| Compound | Symmetry | System | Method | Remark | Result |
|---|---|---|---|---|---|
| the reaction CH* + O* → OH* + C* on Cu(111) | - | - | harmonic transition-state theory on r²SCAN+rVV10//rev-vdW-DF2 | the same calculation in rev-vdW-DF2 missed its lab check on barriers | log10 of the forward rate constant in s⁻¹ (200 °C, per site at unit coverages) -4.9; log10 of the forward rate constant in s⁻¹ (300 °C, per site at unit coverages) -1.7; log10 of the forward rate constant in s⁻¹ (400 °C, per site at unit coverages) 0.6; log10 of the backward rate constant in s⁻¹ (300 °C, per site at unit coverages) 3.7 |
| NaPd3Si2 | Imm2 | structure optimized with r2SCAN, axes chosen so that b > a > c | r²SCAN + spin-orbit coupling | - | mean Fermi velocity 5.64 ×10⁵ m/s |
| an extra Ru atom in amorphous Ta4N5 | - | relaxed from the largest voids, mean over sites | RPBE on r²SCAN geometries | not checked against measurements; a learned potential made the glass; the glass settled further at some sites | solution energy (against bulk Ru) 1.11 eV |
| the gas-phase dissociation HfCl4(OH2) → HfCl3(OH2) + Cl | - | - | r²SCAN-D4//ωB97X-D3(BJ) | not checked against measurements | bond dissociation energy at 0 K 5.15 eV |
| cubic-phase TaN (100) surface, bare before adsorption, with 10.4 × 10¹⁴ O atoms/cm² adsorbed | - | simulation cell with a 0.77 nm² cross-section parallel to the surface | r²SCAN+rVV10 | a rebuilt layer, which a real surface needn't reach; r2SCAN+rVV10's magnetism here may be an artefact; the slab may be too thin; the starting surface has a lower form | number of broken back bonds in the cell 20 |
| 4H-SiC | P63mc | Li on C's site, on the 2a site with 4 Si neighbours at a mean 1.89 Å, with the pure elements as reservoirs | HSE | not checked against measurements | formation energy with Fermi level in mid gap 6.04 eV; most stable charge with Fermi level in mid gap 1 e; formation energy with Fermi level at valence band top (charge +3) 1.69 eV; formation energy with Fermi level at valence band top (charge +2) 3.02 eV; formation energy with Fermi level at valence band top (charge +1) 4.47 eV; formation energy with Fermi level at valence band top (charge 0) 6.50 eV |
| a-Al2O3/a-InGaZnO4 stack | - | C on O's site with added H (charge +3; 0.3 Å into the amorphous InGaZnO4 from the interface; nearest its centre are H at 0.5 Å, C at 0.6 Å and O at 1.7 Å) in a stack | PBEsol on HSE06 geometries | atoms' shifts narrowly missed their lab check; one small model of the interface; includes a wider rearrangement of the stack; atoms move off their sites; a lower structure may be missing | initial-state O 1s binding-energy shift caused by the defect (one atom 1.7 Å from the defect's centre, the 3rd highest in value of 3 sorts there) 1.23 eV; initial-state O 1s binding-energy shift caused by the defect (one atom 1.7 Å from the defect's centre, the 2nd highest in value of 3 sorts there) 1.46 eV; initial-state O 1s binding-energy shift caused by the defect (one atom 1.7 Å from the defect's centre, the highest in value of 3 sorts there) 1.82 eV; initial-state O 1s binding-energy shift caused by the defect (one atom 2.5 Å from the defect's centre) 0.50 eV; initial-state Al 2p binding-energy shift caused by the defect (one atom 2.7 Å from the defect's centre) 0.77 eV; initial-state Al 2p binding-energy shift caused by the defect (one atom 2.8 Å from the defect's centre) 0.65 eV |
| Σ27 (115)[1-10] symmetric tilt grain boundary in L12 Al3Sc | - | - | PBEsol + Landauer transport | the same calculation in r2SCAN missed its lab check on pure metals' clean boundaries | specific resistance 1.22 fΩ m²; mean electron reflection probability 41.5 %; Landauer conductance per area 0.3393 ×10¹⁵ S/m² |